- IrCaLi2Cl8 in P-1: r2SCAN+rVV10 shifted to the HSE06 gap refractive index n (λ → ∞) 2.04, electronic part of the relative permittivity (ε_el) 4.16, real part of the complex refractive index at 589 nm 1.64, Δn (long-wavelength limit) 0.294, birefringence value (Δn) at λ = 589 nm 0.605, direct absorption edge (α = 1 μm⁻¹) 1.57 eV
- Al2AuCsBr8 in R-3: r2SCAN+rVV10 shifted to the HSE06 gap refractive index n (λ → ∞) 1.87, electronic part of the relative permittivity (ε_el) 3.50, real part of the complex refractive index at 589 nm 1.91, Δn (long-wavelength limit) 0.008, birefringence value (Δn) at λ = 589 nm 0.009, V_d 28
- Cd2CaK3F9 in P-3m1: r2SCAN shifted to the HSE06 gap refractive index n (λ → ∞) 1.44, electronic part of the relative permittivity (ε_el) 2.07, real part of the complex refractive index at 589 nm 1.45, Δn (long-wavelength limit) 0.000, birefringence value (Δn) at λ = 589 nm 0.000, V_d 81
- strontium sulphate in P6_422: r2SCAN shifted to the HSE06 gap refractive index n (λ → ∞) 1.53, electronic part of the relative permittivity (ε_el) 2.33, real part of the complex refractive index at 589 nm 1.54, Δn (long-wavelength limit) 0.032, birefringence value (Δn) at λ = 589 nm 0.033, V_d 80; vs lab value: SrSO4 (celestine, Pnma): size of the birefringence 0.009 (at 589 nm, gamma minus alpha); SrSO4 (orthorhombic): refractive index 1.622 (single value listed)
- LiNbRuSn in F-43m: r2SCAN shifted to the HSE06 gap refractive index n (λ → ∞) 4.64, electronic part of the relative permittivity (ε_el) 21.5, real part of the complex refractive index at 589 nm 6.40, direct absorption edge (α = 1 μm⁻¹) 1.74 eV, computed absorption onset relative to the band gap 0.74 eV, direct absorption edge (α = 10 μm⁻¹) 1.80 eV
- C22H36N4O8 in P-1: r2SCAN+rVV10 shifted to the HSE06 gap refractive index n (λ → ∞) 1.65, electronic part of the relative permittivity (ε_el) 2.73, real part of the complex refractive index at 589 nm 1.68, Δn (long-wavelength limit) 0.182, birefringence value (Δn) at λ = 589 nm 0.210, V_d 34
- Ag3Na2KCl6 in C2/m: r2SCAN+rVV10 shifted to the HSE06 gap refractive index n (λ → ∞) 1.79, electronic part of the relative permittivity (ε_el) 3.21, real part of the complex refractive index at 589 nm 1.82, Δn (long-wavelength limit) 0.023, birefringence value (Δn) at λ = 589 nm 0.025, V_d 39
- (P3N5H5Cl4)(P2O2NCl4) in P-1: r2SCAN+rVV10 shifted to the HSE06 gap refractive index n (λ → ∞) 1.68, electronic part of the relative permittivity (ε_el) 2.83, real part of the complex refractive index at 589 nm 1.70, Δn (long-wavelength limit) 0.035, birefringence value (Δn) at λ = 589 nm 0.037, V_d 49
- NpTlS2F in P2_1/m: r2SCAN+rVV10 shifted to the HSE06 gap refractive index n (λ → ∞) 2.36, electronic part of the relative permittivity (ε_el) 5.56, real part of the complex refractive index at 589 nm 2.63, Δn (long-wavelength limit) 0.357, birefringence value (Δn) at λ = 589 nm 0.579, direct absorption edge (α = 1 μm⁻¹) 2.22 eV
- full-Heusler TlNa2Sb: r2SCAN+rVV10 shifted to the HSE06 gap refractive index n (λ → ∞) 5.20, electronic part of the relative permittivity (ε_el) 27.0, real part of the complex refractive index at 589 nm 2.26, direct absorption edge (α = 1 μm⁻¹) 1.00 eV, computed absorption onset relative to the band gap 0.21 eV, direct absorption edge (α = 10 μm⁻¹) 1.23 eV
- C10H10N4NiS4 in C2/c: r2SCAN+rVV10 shifted to the HSE06 gap refractive index n (λ → ∞) 2.16, electronic part of the relative permittivity (ε_el) 4.65, real part of the complex refractive index at 589 nm 1.25, Δn (long-wavelength limit) 1.041, birefringence value (Δn) at λ = 589 nm 2.250, direct absorption edge (α = 1 μm⁻¹) 1.77 eV
- Be3ZnO4 in I-42m: r2SCAN shifted to the HSE06 gap refractive index n (λ → ∞) 1.75, electronic part of the relative permittivity (ε_el) 3.06, real part of the complex refractive index at 589 nm 1.76, Δn (long-wavelength limit) 0.003, birefringence value (Δn) at λ = 589 nm 0.004, V_d 73
- tetragonal beta-bismuth sesquioxide: r2SCAN shifted to the HSE06 gap refractive index n (λ → ∞) 2.35, electronic part of the relative permittivity (ε_el) 5.50, real part of the complex refractive index at 589 nm 2.47, Δn (long-wavelength limit) 0.032, birefringence value (Δn) at λ = 589 nm 0.038, direct absorption edge (α = 1 μm⁻¹) 2.87 eV; vs lab value: Bi2O3 (P21/c): refractive index 2.45 (at 589 nm)
- PdAgCaF6 in C2/c: r2SCAN shifted to the HSE06 gap refractive index n (λ → ∞) 1.94, electronic part of the relative permittivity (ε_el) 3.76, real part of the complex refractive index at 589 nm 2.47, Δn (long-wavelength limit) 0.154, birefringence value (Δn) at λ = 589 nm 0.300, direct absorption edge (α = 1 μm⁻¹) 1.83 eV
- InLaSe2 in Amm2: r2SCAN+rVV10 shifted to the HSE06 gap refractive index n (λ → ∞) 3.81, electronic part of the relative permittivity (ε_el) 14.5, real part of the complex refractive index at 589 nm 4.09, Δn (long-wavelength limit) 0.968, birefringence value (Δn) at λ = 589 nm 0.655, direct absorption edge (α = 1 μm⁻¹) 0.79 eV
- MoTl2RbF6 in P2_1/c: r2SCAN+U shifted to the HSE06 gap refractive index n (λ → ∞) 1.73, electronic part of the relative permittivity (ε_el) 2.98, real part of the complex refractive index at 589 nm 1.76, Δn (long-wavelength limit) 0.020, birefringence value (Δn) at λ = 589 nm 0.022, V_d 27